First-principles data

Sr2Sc2O5 (No. 123) | vdW-DF2 | formation energy -3.6 eV/atom
CdBe4S2Se3 (Imm2) | HSE (remark: doubtful) | hole mass (harmonic mean over directions) 0.556 m_e